Computed values

At the r2SCAN on r2SCAN+rVV10 geometries level, a surface O atom (bonded to H and 2 Zr; level with the surface's top heavy atom; one of 3 alike) of OH-terminated m-ZrO2(-111) (4.5 bridging OH nm⁻²) shows a Q_Bader of O (ground state) of -1.29 e and a final-state Bader charge of O, including the core-hole charge of -1.00 e.